Calculated properties

When Au1 Pt1 Ti1 (I4mm, tetragonal) is calculated with PBEsol+DMFT, the largest long-lived d-shell local moment in the paramagnetic state is 0.096 Bohr magnetons, the largest instantaneous d-electron local moment is 1.570 Bohr magnetons and the quasi-particle mass in units of the bare band mass is 1.116.
When Cu2 Fe1 Pd1 (P4mm, tetragonal) (uniaxial strain ∥ [100]: -2%) is calculated with PBEsol+DMFT, the largest long-lived d-shell local moment in the paramagnetic state is 2.583 Bohr magnetons and the largest instantaneous d-electron local moment is 2.770 Bohr magnetons.
We ran PBEsol+DMFT on In5 Mg1 Ni4 Sn2 (P-42m, tetragonal) and found that its largest long-lived d-shell local moment in the paramagnetic state is 0.043 Bohr magnetons, its largest instantaneous d-electron local moment is 0.935 Bohr magnetons and its quasi-particle mass in units of the bare band mass is 1.123.
When Al1 N1 Ti2 (P6$_{3}$/mmc, hexagonal) is calculated with PBEsol+DMFT, the largest long-lived d-shell local moment in the paramagnetic state is 0.089 Bohr magnetons, the largest instantaneous d-electron local moment is 1.553 Bohr magnetons and the quasi-particle mass in units of the bare band mass is 1.168.
We ran PBEsol+DMFT on MnVCo6Si4 (C2/m) and found that its largest long-lived d-shell local moment in the paramagnetic state is 3.246 Bohr magnetons and its largest instantaneous d-electron local moment is 3.455 Bohr magnetons.
We ran PBEsol+DMFT on Al1 Rh2 Ta1 (P4/mmm, tetragonal) and found that its largest long-lived d-shell local moment in the paramagnetic state is 0.019 Bohr magnetons, its largest instantaneous d-electron local moment is 1.186 Bohr magnetons and its quasi-particle mass in units of the bare band mass is 1.040.
We ran PBEsol+DMFT on ZrV2O4 (Imma) (on the lattice of TiV2O4) and found that its largest long-lived d-shell local moment in the paramagnetic state is 2.862 Bohr magnetons and its largest instantaneous d-electron local moment is 2.957 Bohr magnetons.
We ran PBEsol+DMFT on Ni5 Si1 (Cmmm, orthorhombic) and found that its largest long-lived d-shell local moment in the paramagnetic state is 0.150 Bohr magnetons, its largest instantaneous d-electron local moment is 1.017 Bohr magnetons and its quasi-particle mass in units of the bare band mass is 1.669.